DFT results

the aqueous species Al(C<sub>8</sub>H<sub>4</sub>O<sub>4</sub>)(H<sub>2</sub>O)<sub>4</sub>⁺ (octahedral, singlet, ligand bound by 2 carboxyl O; ligand, in any protonation state: phthalate) was studied in B3LYP-D4/C-PCM with 12 explicit outer waters, where its average Al–O(carboxyl) bond length equals 1.853 Å, its Al–water bond distance (avg.) equals 1.927 Å, its number of hydrogen bonds accepted from the solute by outer-shell water molecules equals 8 and its number of hydrogen bonds accepted from outer-sphere water molecules equals 3.